DFT results

We ran r²SCAN on the point defect Ga_{Hf} in HZO (HfZrO4) (#7) (net spin 1 μB at charge 0 and 0 μB at charge -1) (remark: the same atoms are lower as another defect; such values missed their lab check) and found that its effective vibrational energy ħΩ of the charge 0 state along the 0/-1 configuration coordinate is 26 meV, its E_rel (q = -1, from the q = 0 geometry) is 1.12 eV, its SHR in charge state -1, from the geometry of charge state 0 is 28, its effective vibrational energy ħΩ of the charge -1 state along the 0/-1 configuration coordinate is 34 meV and its PL band width W(0 K) for electron capture by the 0 state is 0.55 eV.

We ran r²SCAN on interstitial H next to interstitial O in beta-Si3N4 (P63/m) (net spin 1 μB at charge 0 and 0 μB at charge -1, in a metastable form at charge -1) (remark: one charge is never the lowest (negative U); such values missed their lab check) and found that its effective vibrational energy ħΩ of the charge 0 state along the 0/-1 configuration coordinate is 42 meV, its E_rel (q = -1, from the q = 0 geometry) is 1.34 eV, its SHR in charge state -1, from the geometry of charge state 0 is 23, its effective vibrational energy ħΩ of the charge -1 state along the 0/-1 configuration coordinate is 52 meV and its PL band width W(0 K) for electron capture by the 0 state is 0.65 eV.

We ran HSE on the Zn_{Si}–B_{Si} center in diamond cubic silicon (net spin 1 μB at charge 0 and 0 μB at charge -1) (remark: the spin is unsure; such values missed their lab check) and found that its effective vibrational energy ħΩ of the charge 0 state along the 0/-1 configuration coordinate is 24 meV, its E_rel (q = -1, from the q = 0 geometry) is 0.14 eV, its SHR in charge state -1, from the geometry of charge state 0 is 5.1, its effective vibrational energy ħΩ of the charge -1 state along the 0/-1 configuration coordinate is 28 meV and its PL band width W(0 K) for electron capture by the 0 state is 0.15 eV.

We ran r²SCAN on the point defect Mn_{Zn} in wurtzite zinc oxide (#186) (net spin 3 μB at charge +2 and 4 μB at charge +1) (remark: one charge would lose its carrier to a band; such values missed their lab check) and found that its effective vibrational energy ħΩ of the charge +2 state along the +2/+1 configuration coordinate is 41 meV, its E_rel (q = +1, from the q = +2 geometry) is 0.95 eV, its SHR in charge state +1, from the geometry of charge state +2 is 20 and its effective vibrational energy ħΩ of the charge +1 state along the +2/+1 configuration coordinate is 43 meV.

We ran HISS on B on Si's site next to interstitial H in alpha-quartz SiO2 (P3221) (net spin 1 μB at charge +1 and 0 μB at charge 0) (remark: one vibration describes it poorly; such values missed their lab check) and found that its effective vibrational energy ħΩ of the charge +1 state along the +1/0 configuration coordinate is 42 meV, its SHR in charge state 0, from the geometry of charge state +1 is 60, its effective vibrational energy ħΩ of the charge 0 state along the +1/0 configuration coordinate is 33 meV and its PL band width W(0 K) for electron capture by the +1 state is 0.63 eV.

We ran HSE on the point defect N_{O} in monoclinic hafnium oxide (#14) (on the O site with 3 Hf neighbours at a mean 2.08 Å, net spin 1 μB at charge +6 and 0 μB at charge +5, in a metastable form at charge +5) (remark: it has rearranged away from the named sites; an unsure charge correction; such values missed their lab check) and found that its effective vibrational energy ħΩ of the charge +6 state along the +6/+5 configuration coordinate is 28 meV, its E_rel (q = +5, from the q = +6 geometry) is 1.88 eV, its SHR in charge state +5, from the geometry of charge state +6 is 49, its effective vibrational energy ħΩ of the charge +5 state along the +6/+5 configuration coordinate is 35 meV and its PL band width W(0 K) for electron capture by the +6 state is 0.61 eV.

We ran r²SCAN on the point defect Si_{i} in zincblende GeSi (#216) (an ordered alloy, net spin 1 μB at charge +1 and 0 μB at charge 0) (remark: one charge is never the lowest (negative U); one vibration describes it poorly; one charge would lose its carrier to a band; such values missed their lab check) and found that its effective vibrational energy ħΩ of the charge +1 state along the +1/0 configuration coordinate is 10 meV, its SHR in charge state 0, from the geometry of charge state +1 is 27, its effective vibrational energy ħΩ of the charge 0 state along the +1/0 configuration coordinate is 15 meV and its PL band width W(0 K) for electron capture by the +1 state is 0.12 eV.

When a vacancy of In next to a vacancy of O in InGaZnO4 (P2/m) (with its cations ordered, on the In site with 6 O neighbours at a mean 2.19 Å and the O site with 3 In + 1 Zn neighbours at a mean 2.12 Å, net spin 1 μB at charge +2 and 2 μB at charge +1, in a metastable form at charge +2) is calculated with HSE (remark: may be a broken-symmetry spin state; one charge is never the lowest (negative U); one charge would lose its carrier to a band; such values missed their lab check), the effective vibrational energy ħΩ of the charge +2 state along the +2/+1 configuration coordinate is 24 meV, the E_rel (q = +1, from the q = +2 geometry) is 1.06 eV, the SHR in charge state +1, from the geometry of charge state +2 is 28, the effective vibrational energy ħΩ of the charge +1 state along the +2/+1 configuration coordinate is 32 meV and the PL band width W(0 K) for electron capture by the +2 state is 0.52 eV.

We ran HSE on the point defect V_{In} in zincblende indium phosphide (net spin 1 μB at charge 0 and 2 μB at charge -1, in a metastable form at charge 0) (remark: the same atoms are lower as another defect; may be a broken-symmetry spin state; the spin is unsure; such values missed their lab check) and found that its effective vibrational energy ħΩ of the charge 0 state along the 0/-1 configuration coordinate is 11 meV, its E_rel (q = -1, from the q = 0 geometry) is 0.34 eV, its SHR in charge state -1, from the geometry of charge state 0 is 26, its effective vibrational energy ħΩ of the charge -1 state along the 0/-1 configuration coordinate is 12 meV and its PL band width W(0 K) for electron capture by the 0 state is 0.11 eV.

When the point defect Li_{Ga} in wurtzite gallium nitride (#186) (net spin 3 μB at charge +1 and 2 μB at charge 0) is calculated with HSE (remark: the same atoms are lower as another defect; the spin is unsure; such values missed their lab check), the effective vibrational energy ħΩ of the charge +1 state along the +1/0 configuration coordinate is 32 meV, the E_rel (q = 0, from the q = +1 geometry) is 0.51 eV, the SHR in charge state 0, from the geometry of charge state +1 is 11, the effective vibrational energy ħΩ of the charge 0 state along the +1/0 configuration coordinate is 39 meV and the PL band width W(0 K) for electron capture by the +1 state is 0.29 eV.

We ran DD-r²SCAN on the point defect Ge_{Zr} in baddeleyite (zirconia) (net spin 1 μB at charge +1 and 0 μB at charge 0) (remark: such values missed their lab check) and found that its effective vibrational energy ħΩ of the charge +1 state along the +1/0 configuration coordinate is 35 meV, its E_rel (q = 0, from the q = +1 geometry) is 1.30 eV, its SHR in charge state 0, from the geometry of charge state +1 is 30, its effective vibrational energy ħΩ of the charge 0 state along the +1/0 configuration coordinate is 39 meV and its PL band width W(0 K) for electron capture by the +1 state is 0.59 eV.

We ran HSE on Ga on Al's site in alpha-Al2O3 (R-3c) (net spin 1 μB at charge +1 and 0 μB at charge 0) (remark: such values missed their lab check) and found that its effective vibrational energy ħΩ of the charge +1 state along the +1/0 configuration coordinate is 44 meV, its E_rel (q = 0, from the q = +1 geometry) is 1.60 eV, its SHR in charge state 0, from the geometry of charge state +1 is 25, its effective vibrational energy ħΩ of the charge 0 state along the +1/0 configuration coordinate is 56 meV and its PL band width W(0 K) for electron capture by the +1 state is 0.80 eV.

We ran r²SCAN on Zn on Si's site in Si2N2O (Cmc21) (net spin 3 μB at charge +1 and 2 μB at charge 0, in a metastable form at charge 0) (remark: the spin is unsure; such values missed their lab check) and found that its effective vibrational energy ħΩ of the charge +1 state along the +1/0 configuration coordinate is 45 meV, its E_rel (q = 0, from the q = +1 geometry) is 0.55 eV, its SHR in charge state 0, from the geometry of charge state +1 is 7.7, its effective vibrational energy ħΩ of the charge 0 state along the +1/0 configuration coordinate is 52 meV and its PL band width W(0 K) for electron capture by the +1 state is 0.49 eV.

We ran r²SCAN on the V_{O}–V_{O} center in monoclinic gallium oxide (on the O site with 3 Ga neighbours at a mean 1.91 Å and the O site with 3 Ga neighbours at a mean 1.87 Å, net spin 1 μB at charge +3 and 0 μB at charge +2, in a metastable form at charge +3) (remark: one charge is never the lowest (negative U); the pair isn't bound at some charges; one charge would lose its carrier to a band; such values missed their lab check) and found that its effective vibrational energy ħΩ of the charge +3 state along the +3/+2 configuration coordinate is 19 meV, its E_rel (q = +2, from the q = +3 geometry) is 1.39 eV, its SHR in charge state +2, from the geometry of charge state +3 is 47, its effective vibrational energy ħΩ of the charge +2 state along the +3/+2 configuration coordinate is 25 meV and its PL band width W(0 K) for electron capture by the +3 state is 0.51 eV.

We ran HSE on the point defect Zn_{La} in hexagonal lanthanum oxide (#164) (net spin 1 μB at charge 0 and 0 μB at charge -1) (remark: the same atoms are lower as another defect; such values missed their lab check) and found that its effective vibrational energy ħΩ of the charge 0 state along the 0/-1 configuration coordinate is 21 meV, its E_rel (q = -1, from the q = 0 geometry) is 1.16 eV, its SHR in charge state -1, from the geometry of charge state 0 is 40, its effective vibrational energy ħΩ of the charge -1 state along the 0/-1 configuration coordinate is 24 meV and its PL band width W(0 K) for electron capture by the 0 state is 0.47 eV.

We ran HSE on a vacancy of Hf in HfSiO4 (I41/amd) (net spin 2 μB at charge +2 and 1 μB at charge +1, in a metastable form at charge +1) (remark: such values missed their lab check) and found that its effective vibrational energy ħΩ of the charge +2 state along the +2/+1 configuration coordinate is 34 meV, its E_rel (q = +1, from the q = +2 geometry) is 1.27 eV, its SHR in charge state +1, from the geometry of charge state +2 is 26, its effective vibrational energy ħΩ of the charge +1 state along the +2/+1 configuration coordinate is 42 meV and its PL band width W(0 K) for electron capture by the +2 state is 0.48 eV.